Sr₃CaIrO₆ in R3̄c
functional: r2SCAN shifted to the HSE06 gap
long-wavelength refractive index: 2.33
high-frequency dielectric constant ε_∞: 5.44
refractive index at a wavelength of 589 nm: 1.33
long-wavelength birefringence: 0.280
optical birefringence at 589 nm: 0.667
photon energy at which the direct absorption coefficient reaches 1 μm⁻¹: 1.42 eV

La2Au in Pnma
functional: DFT (r2SCAN)
PDOS(E_F) of lanthanum 5d orbitals per eV per atom of La: 0.91
PDOS(E_F) of lanthanum 4f orbitals per eV per atom of La: 0.12
PDOS(E_F) of gold 5d orbitals per eV per atom of Au: 0.077

(NH₄)₂Nd₂(CO₃)(C₂O₄)₃·2H₂O in P1̄
functional: r2SCAN+rVV10
volume per atom: 9.8 Å³ per atom

PbGa₂Br₂Cl₂ in C2/m
functional: r2SCAN+rVV10
absolute value of the nuclear quadrupole coupling constant of chlorine: 10.6 MHz
highest zero-field quadrupole resonance frequency of the Cl nuclei: 5.35 MHz

CH₄LiN₃ in P2₁/c
functional: r2SCAN+rVV10
Pugh's ratio B/G: 1.82
P-wave velocity V_P: 6.12 km s⁻¹
shear sound velocity: 3.44 km s⁻¹
average sound speed v_avg: 3.83 km s⁻¹
Debye temperature θ_D: 576 K
minimum lattice thermal conductivity κ_min: 1.8 W/m·K

LiTlOsCl₆ in P3̄1c
functional: r2SCAN+rVV10
Os-projected spin moment magnitude from a calculation with spin-orbit coupling: 1.07 μ_B

MnNiPd₂ in P4/mmm
functional: DFT (r2SCAN)
PDOS(E_F) of manganese 3d orbitals per eV per atom of Mn: 0.24
PDOS(E_F) of nickel 3d orbitals per eV per atom of Ni: 1.00
PDOS(E_F) of palladium 4d orbitals per eV per atom of Pd: 0.34

NaCa2PuTe4 in P2/m
functional: r2SCAN+rVV10 shifted to the HSE06 gap
refractive index at 589 nm for light polarized at 52° to a: 2.62
index of refraction at 589 nm for light polarized 33° from the c-axis: 2.77
refractive index n along [010] at λ = 589 nm: 2.77